First-principles data

| Compound | Symmetry | System | Method | Remark | Result |
|---|---|---|---|---|---|
| Hf | P63/mmc | dissolved Nb | PBEsol on r2SCAN geometries | the same calculation in r2SCAN missed its lab check on differences between solutes | equilibrium vacancy-mechanism diffusion activation energy Q, measured from its lowest-energy site 3.01 eV |
| reaction Rh(MeCp)(chd)* → Rh(chd)* + (MeCp)* on Rh(211) precovered with 7.3 CO per nm² | - | 1.78 nm² cell, chd: 1,3-cyclohexadiene | rev-vdW-DF2 | - | Rh–C distance in the transition state, breaking bond 2.34 angstrom; absolute value of the transition-state imaginary frequency, frozen slab 95 1/cm; net Bader charge of the adsorbate at the transition state 0.42 e; ZPE correction to E_a,fwd -0.08 eV |
| silanol-terminated SiO2(101) in the α-cristobalite structure, α_OH = 4.9 OH/nm² (single silanols only) | - | reaction O-Ta(NMe2)4* + NH3 → O-Ta(NH2)(NMe2)3* + HNMe2 (co-reactant's ligand exchange; following O-H* + Ta(NMe2)5 → O-Ta(NMe2)4* + HNMe2; the grafted Ta is bonded to one O of the surface), surface supercell of 1.63 nm² | HSE06-D3(BJ)//r2SCAN+rVV10 | r2SCAN+rVV10 missed its lab check on barriers; a barrierless path may exist; a lower path may exist; the saddle may be that of another motion | barrier height referenced to the adsorbed state 0.53 eV; saddle-point energy relative to the separated reactants 0.02 eV; ΔE‡_rev (referenced to an intermediate) 0.78 eV; overall reaction barrier, maximum energy rise from any state to a subsequent state, including product desorption 0.94 eV |
| clean Mo(100) surface after addition of 10.1 N/nm² | - | recoil ejection of Mo from the surface, outward kick perpendicular to the surface on the Mo atom (9 Mo-Mo plus 4 Mo-N surface bonds, 0.25 Å below the top atom), 0.79 nm² supercell at 0 K, one trajectory after 7.634 eV recoil | r2SCAN molecular dynamics | - | restoring force on Mo at 176.58 fs 0.38 eV/Å; restoring force on Mo at 227.11 fs 0.21 eV/Å |
| an O dangling bond (backed by one Si) near the interface of SiO2 on Si(001) (model 3) | - | 5.3 Å into the amorphous SiO2 from interface 1, total charge 0, reaction: O-H + H′2 → O-H′ + HH′ | RPBE + transition-state theory with a kT/h prefactor | one path at one site in one model; the same calculation in HSE06 missed its lab check | order of magnitude, log10(k/s⁻¹), of the forward rate with zero-point vibrational energy correction at 125 °C -19.3; order of magnitude, log10(k/s⁻¹), of the forward rate with zero-point vibrational energy correction at 400 °C -5.9 |
| HfO2 | Pca21 | O-site C complexed with Hf-site Sr, charge +1, at a 3-fold site of O, C1 symmetry, local vibrational mode: the 2nd highest of 2, an asymmetric O-C-O stretch | HSE06 at r2SCAN's lattice | its lab check passed, but had no case like this | harmonic vibrational frequency 1034 1/cm |
| amorphous SiOₓ with x = 1.5 (modelled as Si44O66) | - | reaction Si-O + NH3 → Si-NH2 + H-O of one molecule with one Si-O bond, lowest found in a search over such bonds | r2SCAN+rVV10 | barely checked against measurements; the glass is a bond-switching model; probably about 0.2 eV too low, to judge by coupled cluster on molecules | transition state energy E_TS (referenced to the free gas and pristine glass) 0.53 eV |
| diamond-cubic Ge | Fd-3m | S–vacancy pair, at the measured lattice, charge -1, spin 1/2, about Cs symmetry, nucleus: Ge with 3 Ge at 2.48 to 2.53 Å, with the most spin, mean of 2 alike | r2SCAN on HSE06 geometries | probably depends on the cell's size; sensitive to the k-mesh; the isotropic part lacks core polarization | a_iso(⁷³Ge) -168 MHz; ⁷³Ge axial hyperfine parameter b (defined by A∥ = a + 2b) -6.22 MHz |